Q: What does r2SCAN give for TbMn2Ge2 (space group I4/mmm)?
A: The DOS at EF is 0.49 per eV per atom.

Task: estimate the r²SCAN+U+rVV10 result for VTeF2 (space group P2/c, #13).
Answer: DOS at EF 0.20 per eV per atom

Task: estimate the r²SCAN+rVV10 result for GdBiBr6 (space group C2, #5).
Answer: density of states effective mass of holes 3.7 m₀, valence-band effective DOS at 300 K 1.8e+20 per cm³, energy separation to the next valence band of the same spin 0.17 eV and separation of the valence-band edges of the two spin channels 0.03 eV

Q: What does r2SCAN give for Mn2VSn (space group Fm-3m, #225)?
A: The V/N is 16.0 Å^3/atom.

Q: What does r2SCAN give for ZrPtAl (space group Pnma, #62)?
A: The V/N is 17.7 Å^3/atom.

Task: estimate the r²SCAN+rVV10 result for Ga3Cl7 (trigallium heptachloride) (space group Pna2_1, #33).
Answer: stiffness matrix element C44 9.6 GPa, stiffness matrix element C55 7.1 GPa and stiffness matrix element C66 5.5 GPa

Q: What does r2SCAN give for RbTlAgF6 (space group C2)?
A: The calculated minimum direct band gap is 1.32 eV and the calculated electronic band gap Eg with SOC included is 1.28 eV.

Q: What does r2SCAN give for HfPdIn (space group P-62m, #189)?
A: The N(EF) with SOC is 0.37 per eV per atom.

Q: What does r2SCAN give for SrCoRuP2 (space group I-4m2)?
A: The reflectivity at 450 nm is 42 %, the reflectivity at 550 nm is 42 %, the reflectivity at 633 nm is 44 % and the reflectivity at 650 nm is 46 %.

Task: estimate the r2SCAN result for Na4TlCe3S8 (space group R-3m).
Answer: N(EF) with SOC 0.98 per eV per atom

Task: estimate the r²SCAN shifted to the HSE06 gap result for Sr2Zn3F10 (space group C2/m, #12).
Answer: direct-transition absorption onset at α = 1 × 10⁴ cm⁻¹ 7.94 eV, calculated energy difference ΔE (absorption onset minus band gap) 1.14 eV, direct-transition absorption onset at α = 10 × 10⁴ cm⁻¹ 8.68 eV, linear absorption coefficient (direct transitions, 589 nm) 0.00 per μm and photovoltaic efficiency limit of a 0.5 μm film from direct optical transitions 0.0 %

Task: estimate the r²SCAN+U result for Ba2YCoO5 (space group P2_1/c, #14).
Answer: electron effective mass along b 8.5 m₀